First-principles data

crystal & space group & functional & Raman scattering efficiency of the strongest peak in the 1800–2800 cm⁻¹ range [10⁻⁹ per cm and steradian] \\
\hline
CaMg2OsH8 & P-3m1 & r2SCAN meta-GGA & 594.2 \\
Mg₂RuH₆ & R3̄ & r2SCAN meta-GGA & 1263.8 \\
Rb₃RhH₆ & Fm3̄m & r2SCAN meta-GGA & 115.9 \\